Computed values

α-cristobalite SiO2(101) with 4.9 single silanols per nm², reaction O-H* + Si(OEt)4 → O-Si(OEt)3* + EtOH (first ligand exchange), 1.63 nm² cell
functional: r²SCAN+rVV10
net charge of the reacting H atom from Bader analysis of the transition state: 0.65 e
net charge of the reacting Si atom from Bader analysis of the transition state: 3.31 e

β-Si3N4(0001) with 6.0 NH2 and 6.0 NH per nm², reaction N-H* + SiH(NMe2)3 → N-SiH(NMe2)2* + HNMe2 (first ligand exchange), 1.50 nm² cell
functional: r²SCAN+rVV10
net charge of the reacting H atom from Bader analysis of the transition state: 0.48 e
net charge of the reacting Si atom from Bader analysis of the transition state: 3.08 e

otherwise H-covered Al0.25Ga0.75N(0001), reaction NH2* + H* → NH3(g) (recombinative desorption) at two neighbouring top atoms (Ga-NH2 and Ga-H), H on three top atoms in four, 1.04 nm² cell
functional: r²SCAN+rVV10
remark: one random arrangement of the alloy; the surface rearranged as it relaxed
net charge of the reacting H atom from Bader analysis of the transition state: 0.11 e
net charge of the reacting N atom from Bader analysis of the transition state: -1.21 e

hydroxylated monoclinic HfO2(-111) with 2.3 terminal and 2.3 bridging OH/nm², reaction O-H* + O-Hf(OH)3* → (O)2Hf(OH)2* + H2O (condensation; following O-H* + HfCl4 → O-HfCl3* + HCl and then O-HfCl3* + H2O → O-HfCl2(OH)* + HCl and then O-HfCl2(OH)* + H2O → O-HfCl(OH)2* + HCl and then O-HfCl(OH)2* + H2O → O-Hf(OH)3* + HCl; the grafted Hf is bonded to two O and one OH of the surface), A = 1.31 nm² per surface cell
functional: r²SCAN+rVV10
net charge of the reacting H atom from Bader analysis of the transition state: 0.62 e

hydroxylated ZrO2(-111) in the monoclinic phase, with 4.5 bridging OH/nm², reaction [C4H10O3P]H* + MoO2Cl2 → [C4H10O3P]MoOCl2(OH)* at a full inhibitor layer of butylphosphonic acid (bound by BuPO3H2 + OH* → PC4H10O3* + H2O; 4.5 per nm²), less one molecule per cell,, A = 1.33 nm² per cell
functional: r²SCAN+rVV10
remark: an unconfirmed saddle; the reference layer relaxed to a lower form
qB(reacting H, TS) from Bader charge analysis: 0.65 e
qB(reacting Mo, TS) from Bader charge analysis: 2.52 e

a-WO3 surface (4.1 OH nm⁻²) representing the native oxide of tungsten, reaction O-H* + MoO2(acac)2 → O-MoO(OH)(acac)2* (MoO2(acac)2 = bis(acetylacetonato)dioxomolybdenum), A = 1.46 nm² per cell
functional: r²SCAN+rVV10
remark: one patch of a glass that a learned potential made
qB(reacting H, TS) from Bader charge analysis: 0.66 e
qB(reacting Mo, TS) from Bader charge analysis: 2.82 e

O-terminated TiN(111) with 1 ML O on the sites of the next N layer and H on 1/3 of the O atoms, reaction O-H* + MoO2Cl2 → O-MoO2Cl* + HCl, A = 0.93 nm² per cell
functional: r²SCAN+rVV10
qB(reacting H, TS) from Bader charge analysis: 0.43 e
qB(reacting Mo, TS) from Bader charge analysis: 2.52 e
qB(reacting Cl, TS) from Bader charge analysis: -0.45 e

amorphous MoO3 with 4.1 OH/nm² (model of the native oxide on Mo), reaction O-H* + MoO2Cl2 → O-MoO2Cl* + HCl at a full inhibitor layer of butanethiol (bound by BuSH + OH* → C4H9S* + H2O; 4.1 per nm²), less one molecule per cell,, A = 1.46 nm² per cell
functional: r²SCAN+rVV10
remark: one patch of a glass that a learned potential made
qB(reacting H, TS) from Bader charge analysis: 0.39 e
qB(reacting Mo, TS) from Bader charge analysis: 2.50 e
qB(reacting Cl, TS) from Bader charge analysis: -0.36 e

hydroxylated wurtzite ZnO(0001) with 5.6 bridging OH/nm², reaction O-H* + SiH2Cl2 → O-SiH2Cl* + HCl (first ligand exchange), A = 1.08 nm² per surface cell
functional: r²SCAN+rVV10
remark: the polar slab has an unscreened field; the saddle covers only part of the step
net charge of the reacting H atom from Bader analysis of the transition state: 0.60 e
net charge of the reacting Si atom from Bader analysis of the transition state: 2.96 e
net charge of the reacting Cl atom from Bader analysis of the transition state: -0.74 e

amorphous Al2O3 with 7.2 OH per nm², reaction OH* + Si(nBu)(OH)3 → C4H11O3Si* + H2O (Si(nBu)(OH)3 = butyltrihydroxysilane), 1.11 nm² cell
functional: r²SCAN+rVV10
remark: one patch of a glass that a learned potential made; the slab has a lower form
qB(reacting H, TS) from Bader charge analysis: 0.63 e

AlN(0001) with 3/4 ML NH2 and 1/4 ML NH3 on the top-layer Al atoms, reaction N-H* + MoOF4 → N-MoF4(OH)*, A = 1.00 nm² per cell
functional: r²SCAN+rVV10
remark: other bonds change too; the polar slab has an unscreened field
qB(reacting H, TS) from Bader charge analysis: 0.56 e
qB(reacting Mo, TS) from Bader charge analysis: 2.89 e
qB(reacting O, TS) from Bader charge analysis: -1.00 e

amorphous TiO2 with 4.1 OH/nm², reaction [C6H5N]H* + Ti(NMe2)4 → [C6H5N]Ti(NMe2)3* + HNMe2 (Ti(NMe2)4 = tetrakis(dimethylamido)titanium) at a full inhibitor layer of aniline (bound by aniline + OH* → C6H6N* + H2O; 2.7 per nm²), A = 1.46 nm² per cell
functional: r²SCAN+rVV10
remark: one patch of a glass that a learned potential made
qB(reacting H, TS) from Bader charge analysis: 0.46 e
qB(reacting Ti, TS) from Bader charge analysis: 2.08 e